DFT results

According to PBEsol on HSE06 geometries, a Si_In-N_O pair in bixbyite indium oxide [Ia-3] (charge +3, spin 1/2, on the In site with 6 O at a mean 2.19 Å, about C1 symmetry, nucleus: In with 6 O at 2.12 to 2.31 Å, 3.21 Å from the atom with the most spin) has a ¹¹⁵In nuclear quadrupole coupling constant of 169 MHz and a N↑ − N↓ in the atom's Voronoi cell of 0.011 electrons.